Calculated properties

compound; case; functional; remark; net unpaired spin on all gallium atoms combined [electrons]; net unpaired spin on all manganese atoms combined [electrons]; net unpaired spin on all nitrogen atoms combined [electrons]
GaN; (Va_N + Mn_Ga) complex, charge state -1, total spin 2, approximate point group C1; r²SCAN on HSE06 geometries; may be spin-contaminated; -0.20; 4.12; 0.08